Compound & Theory & Result \\
\hline
junction between BaTi0.5Sn0.5O3 and Bi0.5Y0.5ScO3 on Bi0.5Y0.5ScO3(001) & a dielectric-dependent hybrid + spin-orbit coupling & valence-band edge of the first layer above that of the second layer -1.418 eV; calculated band gap of the first layer 5.033 eV; calculated band gap of the second layer 4.198 eV \\
FeBO$_3$(0001) (R$\bar{3}$c) on Sr$_2$Si(010) (Pnma) & r²SCAN+rVV10 with HSE06 band edges & valence-band edge of the film above that of the substrate -2.39 eV; conduction-band edge of the film above that of the substrate 0.55 eV \\